According to r2SCAN, an upper bound, WSb2O6 (Pmn21) has an energy gain from the polar distortion of 66.7 meV per atom and a ferroelectric switching barrier of 66.7 meV per atom.